Calculated properties

DFT-LDA gives a bilayer of α-In2Se3 (fourfold side up) on α-In2Se3 (fourfold side down) midway between AbBcA BaCcB and AbBcA CbAaC stacking (bottom-up stacking notation, uppercase anions, clamped-ion calculation with symmetric dual-gate doping and 300 K carriers) (remark: not checked against measurements) an electronic free energy relative to AbBcA BaCcB stacking with 3×10¹³ electrons per cm² of 24.74 meV per unit cell.

r²SCAN predicts that C in an interstitial site at the coherent twin boundary with (112) twin plane in molybdenum (space group Im-3m) has a Q_Bader(C), lowest-energy fault site of -1.56 e, a shortest interatomic distance from C at its lowest-energy position in the fault of 2.04 Å, a Bader charge of C far from the fault of -1.56 e, a shortest bond length of C in the bulk-like region away from the fault of 1.955 Å and a defect relaxation volume away from the fault, in the bulk-like region of 8.4 Å3.

r2SCAN+rVV10 predicts that P on Hf's site in 1T-HfS2 (space group P-3m1) (remark: this charge state isn't settled) has a Bader charge of the P atom in charge state +1 of 1.14 e and a Bader charge of the P atom in charge state -1 of 0.85 e.

GGA-PBEsol predicts that rock salt GaN with In on 8.33% of the cation sites (stress-free, one quasi-random Ga44In4N48 cell) (remark: not checked against measurements) has a lattice parameter a of 4.262 Å.

harmonic transition-state theory on r2SCAN+rVV10//rev-vdW-DF2 predicts that the reaction Zn(hfac)* → Zn* + hfac* on Rh(111) (hfac: hexafluoroacetylacetonate) (remark: the same calculation in rev-vdW-DF2 missed its lab check on barriers; the slab's lower magnetic state isn't used) has a log₁₀ of the forward rate constant kf (s⁻¹) at 200 °C of 8.6, a log₁₀ of the forward rate constant kf (s⁻¹) at 300 °C of 9.4, a log₁₀ of the forward rate constant kf (s⁻¹) at 400 °C of 9.9 and a log10 kb (s⁻¹ per site, unit coverages) at 300 °C of 10.9.

scalar-relativistic PBE0 predicts that a pair of neutral Pd and Te atoms in vacuum (lowest electronic state found, head-on collision, vs. center-of-mass energy) (remark: not checked against measurements) has an internuclear separation at closest approach for E = 1000 eV of 0.718 Å and an internuclear separation at closest approach for E = 3000 eV of 0.519 Å.

r²SCAN predicts that an O atom (bonded to 2 In and 1 Ga; 3.76 Å from the defect) at an O vacancy (charge +2; the missing O was bonded to 2 In and 2 Zn; nearest metals Zn at 2.2 Å, In at 2.4 Å, In at 2.4 Å, Ga at 3.0 Å and Zn at 3.5 Å) in InGaZnO4 in the amorphous state (remark: not checked against measurements; a learned potential made the glass; includes a lasting rearrangement of the glass; without the cell's charged background, about 0.2 eV higher per unit of positive charge; with the core hole its sign may differ) has an initial-state O 1s core-level binding energy shift relative to the O average in the defect-free film of -0.31 eV and an O 1s BE shift (initial state only, same atom, defective minus pristine) of 0.25 eV.

TASK predicts that a single oxygen vacancy with 2 extra H near the amorphous SiO2/amorphous InGaZnO4 heterointerface (model 2) (depth in a-InGaZnO4 = 0.5 Å, relative to interface 1) (remark: one site in one model; the passivant doesn't stay bonded at the defect; a nearby site is lower; a lower state of another sort isn't counted; includes a wider rearrangement of the stack; an unsure charge correction; the same calculation in HSE06 missed its lab check) has a (+4/+2) charge transition level above the a-InGaZnO4 VBM of 1.00 eV.